First-principles data

Calculations on SrZrO3 in Pnma (+4.5% shear strain between [010] and [100]) with r2SCAN meta-GGA yield a lowest optical-branch frequency at the BZ center (negative for an imaginary mode) of 89.61 cm⁻¹, an average high-frequency dielectric constant of 4.252 and a directionally averaged long-wavelength refractive index of 2.062.